DFT results

HSE06 run on monoclinic ZrO2 (space group P21/c), Ga on Zr's site next to a vacancy of O, charge -2, spin 1/2, on the O site with 3 Zr at a mean 2.09 Å, about C1 symmetry, nucleus: Zr with 7 O at 2.05 to 2.28 Å, 3.38 Å from the atom with the most spin (remark: hardly checked against measurements for such a metal; much of the isotropic part may be the PAW potential's error; the isotropic part is numerically unsure by about 3 MHz; the orbital term is left out, and may be large; the isotropic part lacks core polarization) finished: smallest-magnitude principal value of the ⁹¹Zr hyperfine tensor = 4.60 MHz, intermediate-magnitude principal value of the ⁹¹Zr hyperfine tensor = 7.66 MHz, largest-magnitude principal value of the ⁹¹Zr hyperfine tensor = 10.2 MHz